laitakarite (Bi4Se3) [R-3m] by r2SCAN+rVV10 → a 4.276 Å, c-axis lattice parameter 40.57 Å; vs experimental value: a = 4.27, c = 39.9 Å (single crystal)
Hf3ZrS5Se3 [P3m1], neutral S vacancy (site 5 of 5), 36-atom cell by r2SCAN+D3(BJ)-ATM (remark: doubtful: the moment doesn't fit the electron count, so bands are partly filled on this k-mesh) → net spin magnetic moment per cell 1.827 μB, max. atomic spin moment ms 0.263 μB